At the r2SCAN meta-GGA level, Al on the Zn site (Al<sub>Zn</sub>) in tetragonal Sc<sub>3</sub>Cu<sub>2</sub>Zn in P4/mmm (1/4 substitution) shows a lattice parameter a of 3.275 Å, a c-axis length of 9.871 Å, an average distance from the dopant site to its 8 nearest neighbors of 2.912 Å and a change in cell volume per atom of 0.535 %.

According to r2SCAN meta-GGA, Al on the Ge site (Al<sub>Ge</sub>) (next to 2 Ge and 2 Si) in rhombohedral ordered Si<sub>0.5</sub>Ge<sub>0.5</sub> in R3 (1/16 substitution) has a lattice parameter a of 9.595 Å, a c-axis length of 5.887 Å, an average distance from the dopant site to its 4 nearest neighbors of 2.466 Å and a change in cell volume per atom of 0.013 %.

At the r2SCAN meta-GGA level, TiPd2Zn in I4/mmm shows a lattice parameter a of 3.954 Å and a c-axis length of 7.436 Å.

According to r2SCAN+D3(BJ), monoclinic ordered Hf<sub>0.25</sub>Zr<sub>0.75</sub>S<sub>2</sub> in P2/m has a lattice parameter a of 8.619 Å, a lattice parameter b of 3.663 Å and a c-axis length of 8.656 Å.